{"compound": "bulk GaP (F-43m) in which Cd substitutes for 6.25% of the Ga (N_Cd = 1.5×10²¹ cm⁻³)", "system": "periodic neutral impurities, r2SCAN lattice of the undoped host, spin-orbit coupling neglected", "method": "LAK on r²SCAN geometries", "remark": "not checked against measurements", "number of free holes per dopant": 1}
{"compound": "bare (110)-oriented RuAl surface", "system": "ordered monolayer of the amine C10H6F17N (R-NH2 → RNH2*, R = 1H,1H,2H,2H-perfluorodecyl)", "method": "BEEF-vdW on rev-vdW-DF2 geometries", "remark": "this kind of calculation missed its lab check; r2SCAN+rVV10's magnetism here may be an artefact", "packing density with the lowest energy per molecule (out of 2.28, 2.66 and 3.19) [molecules/nm²]": 2.28}
{"compound": "gaseous SiF(NMe2)2", "system": "name: bis(dimethylamido)fluorosilicon", "method": "binary-encounter-Bethe (BEB) theory on G0W0 levels//ωB97X-D3(BJ)", "remark": "not checked against measurements", "total electron-impact ionization cross section at 8 eV [Å²]": 0.0387, "total electron-impact ionization cross section at 10 eV [Å²]": 0.505, "total electron-impact ionization cross section at 12 eV [Å²]": 1.29, "total electron-impact ionization cross section at 15 eV [Å²]": 2.91, "total electron-impact ionization cross section at 20 eV [Å²]": 7.29, "total electron-impact ionization cross section at 30 eV [Å²]": 14.0}
{"compound": "diamond-cubic Ge", "space_group": "Fd-3m", "system": "Sb on Ge's site next to interstitial O, at the measured lattice, charge +1, atom: O with 2 Ge at 1.79 to 1.80 Å, part of the defect", "method": "HSE06 ΔSCF on r²SCAN geometries", "remark": "such values missed their lab check; one k-point can split like atoms by about 0.3 eV", "core-level O 1s binding-energy shift (relative to interstitial O at charge 0) [eV]": 0.33}
{"compound": "baddeleyite-type HfO₂", "system": "Sc_Hf–W_Hf complex, charge +2, spin 1/2, about C1 symmetry, nucleus: Hf with 7 O at 2.03 to 2.20 Å, 2.14 Å from the atom with the most spin", "method": "PBEsol on HSE06 geometries", "remark": "the isotropic part lacks core polarization", "isotropic ¹⁷⁷Hf hyperfine coupling a [MHz]": -13.1, "axial ¹⁷⁷Hf hyperfine coupling b (A∥ = a + 2b) [MHz]": -0.42}
{"compound": "surface-bound acetylacetonato ligands on Al-terminated Ni₂Al₃ (101̄1)", "system": "1.21 nm² cell, acac: acetylacetonate", "method": "RPBE//rev-vdW-DF2", "remark": "not checked against measurements; the surface itself rearranges; a forced packing, past saturation", "mean formation energy per adsorbate (5.0 per nm², against CH4(g), H2O(g) and H2(g)) [eV]": 7.04}
{"compound": "Ir(hfac)(CO) + CH₃OH → IrH(CH₃O)(hfac)(CO) (gas phase, oxidative addition)", "system": "hfac: hexafluoroacetylacetonate", "method": "transition-state theory with Eckart tunneling on r²SCAN-D4//ωB97X-D3(BJ)", "remark": "the same calculation in ωB97M-V missed its lab check on rates; overstated, as the saddle lies below the reactants; may be far slower at low pressure", "log10 of the rate constant in cm³ molecule⁻¹ s⁻¹ (100 °C, high-pressure limit)": -9.4, "log10 of the rate constant in cm³ molecule⁻¹ s⁻¹ (200 °C, high-pressure limit)": -9.3, "log10 of the rate constant in cm³ molecule⁻¹ s⁻¹ (300 °C, high-pressure limit)": -9.3, "log10 of the rate constant in cm³ molecule⁻¹ s⁻¹ (400 °C, high-pressure limit)": -9.4}
{"compound": "TaN", "space_group": "P6̄2m", "system": "interstitial Au diffusion", "method": "r²SCAN", "remark": "not checked against measurements", "migration barrier (along [001]) [eV]": 3.35, "upper bound on the migration barrier (in all three dimensions) [eV]": 3.73, "energy of the true interstitial above the lowest form, where it takes a host atom's site [eV]": 0.69, "migration barrier as a true interstitial, never resting on a host atom's site [eV]": 3.04}
{"compound": "(0001) face of β-Si₃N₄ bearing 6.0 NH₂ and 6.0 NH per 100 Å²", "system": "reaction N-W(NtBu)2(NMe2)* + N2H4 → N-W(NtBu)2(NHNH2)* + HNMe2 (co-reactant's ligand exchange; following N-H* + W(NtBu)2(NMe2)2 → N-W(NtBu)2(NMe2)* + HNMe2; the grafted W is bonded to one NH of the surface), simulation box cross-sectional area: 1.50 nm2", "method": "transition-state theory on rev-vdW-DF2//r²SCAN+rVV10", "remark": "r2SCAN+rVV10 missed its lab check on barriers", "log10 of the rate constant of crossing the barrier in s⁻¹ (from the adsorbed state, 100 °C)": -0.1, "log10 of the rate constant of crossing the barrier in s⁻¹ (from the adsorbed state, 200 °C)": 2.5, "log10 of the rate constant of crossing the barrier in s⁻¹ (from the adsorbed state, 300 °C)": 4.2, "log10 of the rate constant of crossing the barrier in s⁻¹ (from the adsorbed state, 400 °C)": 5.5}
{"compound": "breaking of the Sc-N bond in a cluster model of ScN, Sc(OH)F(H₂O)-NHSc(OH)₂(H₂O), on reaction with HF₂⁻ in the aqueous phase", "system": "1 M etchant, 3 more waters treated explicitly, bond from the metal to the incoming group forms first", "method": "PBE0-D3(BJ)/SMD//B3LYP-D4", "remark": "this method missed its lab check; the change with temperature is unreliable; the metal has fewer neighbors than in many solids, so may react far more easily than its film; the metal may hold too few waters; ωB97M-V's barriers on metals are below measured ones; forms with a further bridge, which can be much lower, were left out", "log10 of the Eyring rate per bond in s⁻¹ (80 °C, 1 mol/L of etchant)": 5.3}
{"compound": "rutile-phase GeO₂ (space group P42/mnm) with 2.08% of the Ge atoms replaced by Sb (7.5×10²⁰ cm⁻³)", "system": "periodic neutral impurities, r2SCAN lattice of the undoped host, spin-orbit coupling neglected", "method": "TASK on r²SCAN geometries", "remark": "the same calculation in HSE06 missed its lab check", "Fermi level above the valence band edge [eV]": 4.120, "rise of the absorption edge [eV]": 0.899, "optical effective mass of the electrons [m_e]": 0.438, "unscreened plasma energy [eV]": 1.53}
{"compound": "second transition state in the aqueous cleavage of the Si-Si bond of SiH2F-SiH3 (a cluster model of silicon) by water (helped by H3PO4)", "system": "3 further explicit waters, etchant at 1 mol/L, associative path; at this point: Si-Si breaks", "method": "B3LYP-D4/C-PCM", "remark": "the vibrations don't confirm a saddle", "Si-Si distance (bond to the leaving group) [Å]": 3.288}
{"compound": "gas-phase ion-pair formation e⁻ + MgCp(OtBu) → MgCp⁺ + OtBu⁻ + e⁻", "method": "PBE0-D3(BJ)//ωB97X-D3(BJ)", "remark": "not checked against measurements", "thermochemical threshold energy at 0 K [eV]": 8.86}
{"compound": "P-substituted InGaZnO₄ (R3m, 11.1% of the Zn sublattice, 1.4×10²¹ cm⁻³)", "system": "gallium and zinc occupying different crystal layers, neutral dopant superlattice, r2SCAN cell parameters of the undoped host, site symmetry m (Cs), SOC excluded", "method": "HSE06 on r²SCAN geometries", "remark": "not checked against measurements; the host is distorted throughout the cell; another form is close in energy, and other methods may prefer it", "Fermi level above the conduction band edge [eV]": 1.102}
{"compound": "MgZnO2 (Pmc21) with Ge on 12.5% of the Mg sites (2.6×10²¹ cm⁻³)", "system": "ordered alloy, periodic array of neutral dopants, at the undoped r2SCAN lattice, no spin-orbit coupling", "method": "r²SCAN", "remark": "not checked against measurements; the host is distorted throughout the cell; one dopant per cell can't show mixed charge states", "number of free carriers per dopant in the host's bands": 0.00}
{"compound": "Si0.5Ge0.5(100)-(2×1), with one H on each dimer atom", "system": "recoil ejection of H from the surface, kick along the outward normal to the H atom, which has 1 H-Si bond to the surface and lies 0.08 Å below the highest atom, 1.22 nm² cell at 0 K", "method": "r²SCAN+rVV10 on r²SCAN geometries", "remark": "not checked against measurements", "frozen-atom removal energy (to take neutral H far away with every atom frozen) [eV]": 3.52}
{"compound": "the reaction SiHCl3* → SiHCl2* + Cl* on Ni/Si-terminated NiSi(111) precovered with 1.7 CH2CHCH2 per nm²", "system": "1.16 nm² cell", "method": "optB88-vdW//rev-vdW-DF2", "remark": "not checked against measurements", "reaction energy (each species adsorbed separately) [eV]": -1.47}
{"compound": "aqueous cleavage of the Si-O bond of Si(OH)3-OH by water (helped by acetic acid)", "system": "associative pathway, 3 additional explicit waters, etchant concentration 1 mol/L", "method": "B3LYP-D4/C-PCM", "remark": "this method missed its lab check", "Gibbs energy rise at 25 °C (between the two points that set ωB97M-V's barrier) [kJ/mol]": 69.6}
{"compound": "(111)-oriented silicon with its outermost atoms capped 1:1 by CH₃", "system": "surface Si atom (bonded to 3 Si, and to F of the adsorbate; 2.0 Å below the adsorbate-free surface's top heavy atom) beside reacted ClF3 (split into ClF (with no bond to the surface), CH3F (with CH3 from the slab, with no bond to the surface) and F (on Si)), at a coverage of 0.87/nm²", "method": "r²SCAN ΔSCF on r²SCAN+rVV10 geometries", "remark": "other products may be lower", "core-level Si 2p3/2 binding energy (from the vacuum level of the adsorbate-free surface, calibrated to one measured line) [eV]": 104.25, "core-level Si 2p3/2 binding-energy shift (relative to the substrate's own line) [eV]": 1.20, "initial-state part of the Si 2p3/2 shift (relative to the substrate's own line) [eV]": 0.84, "final-state (screening) part of the Si 2p3/2 shift (relative to the substrate's own line) [eV]": 0.36}
{"compound": "a-InGaZnO₄ (low density, 5.24 g/cc)", "system": "O atom (of a hydroxyl; neighbours Zn at 2.11 Å (which has 4 O), In at 2.28 Å (6 O), In at 2.37 Å (6 O); H at 0.975 Å; 0.97 Å from the defect) at interstitial H (charge +1; as a hydroxyl; nearest metals Zn at 2.5 Å, Zn at 2.5 Å, In at 2.8 Å, In at 2.8 Å and Ga at 2.9 Å), spectral broadening 1 eV, measured ZnO peak used as the energy calibration standard", "method": "r²SCAN with a full core hole", "remark": "such values missed their lab check; a learned potential made the glass; includes a lasting rearrangement of the glass", "onset of the O K-edge absorption (where the cross-section reaches 0.25 Mb) [eV]": 533.36, "centroid of the O K-edge absorption (over 528 to 548 eV) [eV]": 538.92, "peak energy of the O K-edge absorption (1st of 2 peaks) [eV]": 536.7, "peak energy of the O K-edge absorption (2nd of 2 peaks) [eV]": 539.0}
{"compound": "zinc-blende GaSb", "space_group": "F4̄3m", "system": "Y_Ga, q = 0, Y displaced into an interstitial–vacancy-like geometry, n_def = 1 × 10²⁰ cm⁻³", "method": "r²SCAN + T-matrix and Boltzmann transport", "remark": "this method missed its lab check", "lattice thermal conductivity at 300 K (with only the defect's mass change) [W/(m K)]": 35.2, "lattice thermal conductivity at 300 K (with only the defect's force-constant change) [W/(m K)]": 11.0}
{"compound": "rock-salt MgO", "system": "Sc_Mg–Hᵢ complex, charge 0, C3v symmetry, local vibrational mode: the highest of 2", "method": "r²SCAN", "isotope shift of the harmonic wavenumber (D in place of the defect's H) [cm-1]": -557.1, "harmonic H/D wavenumber ratio (D in place of the defect's H)": 1.398}
{"compound": "gallium zinc oxide (amorphous, 1 Ga per 2 Zn)", "system": "Zn atom (bonded to 4 O; 3.05 Å from the defect) at an O vacancy (charge 0; the missing O was bonded to 4 Zn; nearest metals Zn at 1.7 Å, Zn at 1.8 Å, Zn at 2.0 Å, Zn at 3.1 Å and Zn at 3.3 Å)", "method": "r²SCAN", "remark": "such values missed their lab check; a learned potential made the glass", "quadrupole coupling C_Q of ⁶⁷Zn [MHz]": 18.6, "field-gradient asymmetry η": 0.48}
{"compound": "zinc-blende GaAs", "system": "Bi_Ga, μ_tot(q = +2) = 0 μB, μ_tot(q = +1) = 1 μB", "method": "DD-r²SCAN", "remark": "such barriers missed their lab check, and real ones can be far lower", "Marcus capture barrier (electron capture at charge +2) [eV]": 1.83, "classical capture barrier from the configuration-coordinate curves (hole capture at charge +1) [eV]": 0.04, "Marcus capture barrier (hole capture at charge +1) [eV]": 0.03}